Cu2Ni (010) (space group Immm), t_film = 14.1 Å
functional: vdW-DF-cx
remark: doubtful: it includes the strain energy of another functional's geometry
surface energy σ: 2.57 J m⁻²

Co2Fe3Pt (110) (space group P4/mmm), t_film = 5.9 Å
functional: r2SCAN
vacuum work function: 4.90 eV

Br6Cs2GePb (space group I4/m)
functional: PET-OMAD-S (machine-learned potential)
heat of formation: -1.32 eV per atom

B20 nickel monosilicide (001) (space group P2_13), t_film = 6.8 Å
functional: LDA
surface energy σ: 1.21 J m⁻²